Simulation summary

With r2SCAN+rVV10, we obtain for SF6/a-SiO2 with 4.1 surface Si-CH3 groups per nm² (intact molecule, surface coverage 0.69 nm^-2) (remark: one small patch, and a learned potential made the glass) a deformation energy of the surface of 0.05 eV, a deformation energy of the adsorbate of 0.00 eV, an interaction energy of the deformed adsorbate and surface of -0.44 eV and a nonlocal dispersion term of the adsorption energy of -0.33 eV.